At the HSE06 hybrid DFT level, a B substitutional on Sb in Al<sub>8</sub>SbAs<sub>7</sub> (F-43m) (ordered phase of the alloy) (remark: may be too deep) shows a charge-state transition level (0/-) referenced to the VBM of 0.13 eV, a charge-state transition level (0/-) under the CBM of 1.53 eV, a charge-state transition level (-/2-) referenced to the VBM of 0.60 eV and a charge-state transition level (-/2-) under the CBM of 1.06 eV.